Simulation summary

At the r²SCAN level, tetragonal HfGa2Ge (I4/mmm) shows an energy of formation of -0.30 eV/atom. At the r²SCAN level, monoclinic CsNH2SO3 (P21/c) shows a nearest neighbours (N–H) of 1.02 Å, a nearest neighbours (S–O) of 1.46 Å and a nearest neighbours (Cs–O) of 3.11 Å. According to r²SCAN, mullite-type Bi2Ga2Al2O9 has an electron density of states mass of 0.69 m_e, an effective density of conduction states at 300 K of 1.4e+19 per cm³, a distance to the next conduction band of 0.64 eV, a hole mass of 3.4 m_e, a hole density of states mass of 6.8 m_e and an effective density of valence states at 300 K of 4.5e+20 per cm³. According to r²SCAN, monoclinic Sc20Si12C (P2/m) has a net moment of 0.00 μB/atom. According to r²SCAN, tetragonal Ca2Pd4Ga3Sn (P-4m2) has a volume of 19.6 Å³/atom. At the r2SCAN shifted to the HSE06 gap+SOC level, orthorhombic K2TlI3 (Immm) shows a refractive index at 589 nm (along a) of 2.03, a refractive index at 589 nm (along b) of 2.11 and a refractive index at 589 nm (along c) of 2.03. At the r2SCAN+rVV10 shifted to the HSE06 gap level, trigonal BaTa2Se6 (P-31m) shows a refractive index at long wavelengths of 3.05, an electronic permittivity of 9.33, a refractive index at 589 nm of 3.85, a birefringence at long wavelengths of 0.189, a birefringence at 589 nm of 0.337 and an onset of direct absorption at 1 per μm of 1.71 eV. At the r²SCAN level, cubic Ti3AuC (Pm-3m) shows a nearest neighbours (Ti–C) of 2.08 Å and a nearest neighbours (Ti–Au) of 2.94 Å. At the r²SCAN level, orthorhombic Sc2GaB2 (Cmmm) shows an interband ε2 (3 eV) of 14 and an interband ε2 (5 eV) of 8.7. At the r²SCAN level, rhombohedral FrBi(SO4)2 (R-3) shows a hole mass (in the ab plane) of 9.7 m_e and a hole mass (along c) of 11 m_e. At the r²SCAN level, hexagonal Y3CuGeSe7 (P63) shows a field gradient Vzz (Ge) of -1.20 ×10²¹ V/m², a field gradient's asymmetry (Ge) of 0.00, a quadrupole coupling size (Ge) of 5.69 MHz and a highest NQR line (Ge) of 0.948 MHz. At the r²SCAN level, tetragonal Fe2CoGe (P4/mmm) shows an interband ε2 (0.5 eV) of 37, an interband ε2 (0.75 eV) of 31, an interband ε2 (1 eV) of 29, an interband ε2 (1.25 eV) of 28, an interband ε2 (1.5 eV) of 21 and an interband ε2 (2 eV) of 16. According to r²SCAN, trigonal CaSc3Al8 (P3m1) has an electrons per atom (filled shells, Sc 3d) of 1.9, a band centre from the Fermi level (filled shells, Sc 3d) of -1.40 eV, an electrons per atom (filled shells, Al 3p) of 2.4 and a band centre from the Fermi level (filled shells, Al 3p) of -3.27 eV. At the r²SCAN level, orthorhombic AgZrSnS4 (Imma) shows an energy of formation of -0.97 eV/atom. At the r2SCAN+rVV10 level, monoclinic Cs2ReO2S2 (C2/c) shows an electrons per atom (filled shells, S 3p) of 4.7 and a band centre from the valence band top (filled shells, S 3p) of -3.21 eV. At the r2SCAN+U level, MgZnNiMnTi4O12 (P1) shows an electron mass (at 11° from a) of 7.2 m_e, an electron mass (at 13° from c) of 13 m_e and an electron mass (at 7° from the normal to the ac plane) of 33 m_e. At the r2SCAN+U level, Fe7(HPO4)4(PO4)2 (P-1) shows a log moment slope with log volume of 0.03 and a hydrostatic bulk modulus of 94.2 GPa. At the r²SCAN level, cubic Ti6PdIn (Pm-3) shows an electrons per atom (filled shells, Ti 3d) of 2.9, a band centre from the Fermi level (filled shells, Ti 3d) of -1.13 eV, an electrons per atom (filled shells, Pd 4d) of 9.1, a band centre from the Fermi level (filled shells, Pd 4d) of -3.73 eV, an electrons per atom (filled shells, In 5s) of 1.2 and a band centre from the Fermi level (filled shells, In 5s) of -6.49 eV. At the r²SCAN level, trigonal Ti3NbAl2C2 (P3m1) shows a unscreened plasma energy of free electrons of 3.15 eV, a least unscreened plasma energy over polarisations of 1.96 eV, a lowest plasmon of 17.20 eV, a sunlight absorbed by an opaque piece of 49 %, a daylight through a 10 nm film of 30 % and a width of hyperbolic range of 0.00 eV. According to r2SCAN+rVV10, RhTiTe4 (C2/m) has an elastic constant (C44) of 12.6 GPa, an elastic constant (C55) of 10.6 GPa, an elastic constant (C66) of 12.8 GPa, an elastic constant (C15) of 0.8 GPa, an elastic constant (C25) of -0.7 GPa and an elastic constant (C35) of -5.6 GPa. At the r²SCAN level, monoclinic Hf6C3O2N (C2/m) shows an electrons per atom (filled shells, Hf 5d) of 2.6, a band centre from the Fermi level (filled shells, Hf 5d) of -4.37 eV, an electrons per atom (filled shells, C 2p) of 3.4, a band centre from the Fermi level (filled shells, C 2p) of -4.21 eV, an electrons per atom (filled shells, O 2p) of 4.9 and a band centre from the Fermi level (filled shells, O 2p) of -7.07 eV. At the r²SCAN level, InGa2Sn2 (P4/mbm) shows a permittivity at 633 nm (ε1) of -46 and a permittivity at 633 nm (ε2) of 26. At the r²SCAN level, cubic La3Al5S12 (Ia-3d) shows an electrons per atom (filled shells, La 5d) of 1.6, an electrons per atom (filled shells, La 4f) of 0.2, a band centre from the valence band top (filled shells, La 4f) of -1.14 eV, an electrons per atom (filled shells, Al 3p) of 1.6, an electrons per atom (filled shells, S 3p) of 4.8 and a band centre from the valence band top (filled shells, S 3p) of -1.96 eV. According to r²SCAN, V4AuGeN2 (P-6m2) has a quadrupole coupling size (N) of 0.055 MHz and a highest NQR line (N) of 0.041 MHz.